Al(CH3) adsorbed on Al-terminated Ni2Al3(10-11)
functional: RPBE//rev-vdW-DF2
remark: the same calculation in rev-vdW-DF2 missed its lab check
formation energy (against Al(s), CH4(g) and H2(g)): 0.11 eV

O vacancy filled by one H in amorphous In-Ga-Sn oxide, In:Ga:Sn atomic ratio 1:1:1, site average, EF at the conduction-band edge, referenced to ½O2 and ½H2
functional: HISS
remark: a learned potential made the glass; not checked against measurements
formation energy (charge +1): 4.00 eV

interstitial H near the Al2O3–InP(001) interface (In-terminated InP), 0.3 Å into the InP from interface 2, the lower cation-terminated (001) face of InP against Al2O3, bonded to 1 O at charge +1, bonded to 1 O at charge -1, Fermi level at the VBM of InP, against H2 molecules
functional: HSE06
remark: one site in one model; includes a wider rearrangement of the stack; the H stays a proton, with its electrons on the stack's own atoms; not checked against measurements
formation energy (charge 0): 0.08 eV

CCHCHCHCHCC adsorbed on the Al/Cu-terminated (101) surface of θ-CuAl2
functional: rev-vdW-DF2
remark: this method missed its lab check
formation energy (against CH4(g) and H2(g)): 10.03 eV

V_N near the HfO2/GaN(0001) interface, 1.5 Å into the GaN from interface 1, the Ga face, (0001), of GaN against HfO2, at a site bonded to 4 Ga, Fermi level at the VBM of GaN, against N2 molecules
functional: HSE06
remark: one site in one model; the defect moves or rebonds away from this site; includes a wider rearrangement of the stack; not converged with the cell's size; not checked against measurements
formation energy (charge +3): -4.17 eV

oxygen interstitial close to the amorphous La2O3/amorphous SiO2 interface, 4.8 Å into the amorphous SiO2 from interface 2, bonded to 1 O + 1 Si at charge 0, bonded to 2 Si at charge -2, Fermi level at the VBM of amorphous La2O3, against O2 molecules
functional: HSE06
remark: one site in one model; includes a wider rearrangement of the stack; the defect moves or rebonds away from this site; not converged with the cell's size; its depth differs with its charge; not checked against measurements
formation energy (charge -2): 2.76 eV

interstitial O atom in the vicinity of the SiO2/Si3N4 interface, 5.8 Å into the amorphous SiO2 from interface 1, bonded to 1 O + 1 Si at charge 0, bonded to 2 Si at charge -2, Fermi level at the VBM of amorphous Si3N4, against O2 molecules
functional: r2SCAN
remark: one site in one model; its depth differs with its charge; not checked against measurements
formation energy (charge -1): 2.12 eV

interstitial O in amorphous In-Zn oxide (In:Zn = 2:1), at a site where it rests at charge 0 as a peroxide ion, with O bonded to In at 2.21 Å, In at 2.37 Å, and O bonded to In at 2.18 Å, In at 2.18 Å, Fermi level at the conduction band minimum, against ½O2
functional: HSE06
remark: a learned potential made the glass; not checked against measurements, and a related check on crystals missed; one site in one model; includes a lasting rearrangement of the glass
formation energy (charge 0): 0.66 eV
formation energy (charge -2): -0.50 eV

oxygen interstitial close to the amorphous Al2O3/amorphous InGa3Zn2O8 interface, 1.9 Å into the amorphous InGa3Zn2O8 from interface 1, bonded to 2 Ga + 1 Zn at charge +1, bonded to 1 Ga + 1 In + 1 Zn at charge -2, Fermi level at the VBM of amorphous InGa3Zn2O8, against O2 molecules
functional: HISS
remark: one site in one model; the defect moves or rebonds away from this site; not checked against measurements
formation energy (charge +1): -1.19 eV
formation energy (charge 0): 0.95 eV

interstitial O near the interface of SiO2 on Si0.5Ge0.5(001) strained to Si, 0.9 Å into the Si0.5Ge0.5 from interface 2, bonded to 1 Ge + 1 Si at charge 0, bonded to 2 Si at charge -2, Fermi level at the VBM of Si0.5Ge0.5, against O2 molecules
functional: r2SCAN
remark: one site in one model; its rebonding leaves an atom further out short of a bond; its depth differs with its charge; not checked against measurements
formation energy (charge -1): -2.11 eV
formation energy (charge -2): -1.49 eV

V_N near the Al2O3/Al0.25Ga0.75N(0001) interface, 6.1 Å into the Al0.25Ga0.75N from interface 2, the N face, (000-1), of Al0.25Ga0.75N against Al2O3, at a site bonded to 4 Ga, Fermi level at the VBM of Al0.25Ga0.75N, against N2 molecules
functional: r2SCAN
remark: one site in one model; not converged with the cell's size; not checked against measurements
formation energy (charge +3): 0.72 eV

oxygen interstitial close to the amorphous SiO2/amorphous InGaZnO4 interface, amorphous InGaZnO4 layer, 3.7 Å away from interface 1, bonded to 1 oxygen when the charge is +2, and to 2 gallium and 1 indium when it is -2, Fermi level at the top of the valence band of amorphous InGaZnO4, with respect to O2 molecules
functional: r2SCAN
remark: one site in one model; includes a wider rearrangement of the stack; not converged with the cell's size; its depth differs with its charge; not checked against measurements
formation energy (charge +2): 1.32 eV
formation energy (charge -2): 3.18 eV

cyclic adsorbate cyclo[CCCH2CH2CCCH2CH2] on an Ir(100) slab
functional: r²SCAN+rVV10//rev-vdW-DF2
remark: the same calculation in rev-vdW-DF2 missed its lab check
formation energy (against CH4(g) and H2(g)): 6.60 eV

O vacancy with one H inside, in amorphous InScO (cation ratio In:Sc = 5:1), site average, EF at the conduction-band edge, referenced to ½O2 and ½H2
functional: r2SCAN
remark: a learned potential made the glass; not checked against measurements; some of its traps are shallow in r2SCAN, and may ionise in a larger cell; at some sites another trap is over 1 eV lower
formation energy (charge -1): 5.25 eV

HfH(cyclo[CCHCHCHCH]) adsorbed on Hf/N-terminated HfN(100)
functional: RPBE//rev-vdW-DF2
remark: the same calculation in rev-vdW-DF2 missed its lab check
formation energy (against Hf(s), CH4(g) and H2(g)): 5.64 eV

SiHCl2 adsorbed on Si-terminated NbSi2(10-12) precovered with 5.2 I per nm², 1.53 nm² cell
functional: rev-vdW-DF2
remark: this method missed its lab check on clean surfaces
formation energy (against HCl(g), SiH4(g) and H2(g)): -2.17 eV
change in adsorption energy from the clean surface (positive if weaker): 0.32 eV